We ran GGA-PBEsol on HgZn3S2Se2 (P3m1, #156) and found that its elastic constant C13 is 43.34 GPa, its elastic constant C33 is 122.7 GPa, its elastic constant C44 is 22.03 GPa, its Poisson's ratio (Hill average) is 0.330, its longitudinal speed of sound in a polycrystal is 4.175 km/s and its transverse speed of sound in a polycrystal is 2.105 km/s. We ran GGA-PBEsol on In3SbAs2 (P3m1, #156) (remark: doubtful) and found that its elastic constant C13 is 29.14 GPa, its elastic constant C33 is 94.03 GPa and its elastic constant C44 is 20.94 GPa. When AlB2-type VB2 (P6/mmm, #191) is calculated with GGA-PBEsol, the elastic constant C13 is 133.3 GPa, the elastic constant C33 is 511.0 GPa, the elastic constant C44 is 243.1 GPa, the Poisson's ratio (Hill average) is 0.166, the longitudinal speed of sound in a polycrystal is 11.07 km/s and the transverse speed of sound in a polycrystal is 7.008 km/s. We ran PBE+U+D3(BJ)-ATM on ScCu2AlO4 (P-3m1, #164) and found that its elastic constant C13 is 89.28 GPa, its elastic constant C33 is 440.7 GPa, its elastic constant C44 is 20.12 GPa, its Poisson's ratio (Hill average) is 0.345, its longitudinal speed of sound in a polycrystal is 6.762 km/s and its transverse speed of sound in a polycrystal is 3.288 km/s. We ran GGA-PBEsol on SrCa2F6 (P-3m1, #164) and found that its elastic constant C13 is 59.62 GPa, its elastic constant C33 is 126.0 GPa and its elastic constant C44 is 45.34 GPa. We ran DFT-LDA on ZnSiN2 (P3m1) and found that its elastic constant C13 is 98.06 GPa, its elastic constant C33 is 435.6 GPa, its elastic constant C44 is 78.74 GPa, its Poisson's ratio (Hill average) is 0.279, its longitudinal speed of sound in a polycrystal is 8.163 km/s and its transverse speed of sound in a polycrystal is 4.521 km/s. We ran GGA-PBEsol on CdZn3S3Se (P3m1, #156) and found that its elastic constant C13 is 44.69 GPa, its elastic constant C33 is 131.2 GPa, its elastic constant C44 is 21.29 GPa, its Poisson's ratio (Hill average) is 0.332, its longitudinal speed of sound in a polycrystal is 4.702 km/s and its transverse speed of sound in a polycrystal is 2.356 km/s. We ran r2SCAN+rVV10 on ordered W0.75Mo0.25O2 (P-6m2, #187) and found that its elastic constant C13 is 13.40 GPa, its elastic constant C33 is 62.72 GPa and its elastic constant C44 is 13.81 GPa. When Cs2RbI3 (I4/mmm, #139) is calculated with GGA-PBE, the elastic constant C13 is 2.87 GPa, the elastic constant C33 is 19.91 GPa and the elastic constant C44 is 2.54 GPa. We ran GGA-PBEsol on MgGeNP (P3m1, #156) and found that its elastic constant C13 is 32.41 GPa, its elastic constant C33 is 155.0 GPa, its elastic constant C44 is 20.79 GPa, its Poisson's ratio (Hill average) is 0.289, its longitudinal speed of sound in a polycrystal is 6.194 km/s and its transverse speed of sound in a polycrystal is 3.376 km/s. We ran PBE+D3(BJ) on Al4Se3S (P3m1) and found that its elastic constant C13 is 9.49 GPa, its elastic constant C33 is 36.93 GPa and its elastic constant C44 is 8.46 GPa. When B2Te5 (I4/m, #87) is calculated with GGA-PBEsol, the elastic constant C13 is 10.95 GPa, the elastic constant C33 is 114.2 GPa, the elastic constant C44 is 21.11 GPa, the Poisson's ratio (Hill average) is 0.151, the longitudinal speed of sound in a polycrystal is 3.157 km/s and the transverse speed of sound in a polycrystal is 2.024 km/s.